First-principles data

ring-closed C(CHCH₃)CHCHCHCH adsorbed on the aluminum-terminated (100) face of NiAl by rev-vdW-DF2 => ΔZPE_ads -0.01 eV, Bader charge on the adsorbate (net) -1.61 e, Δφ on adsorption at 1.0 nm² per adsorbate -0.61 eV, highest harmonic wavenumber of the adsorbate 3110 cm⁻¹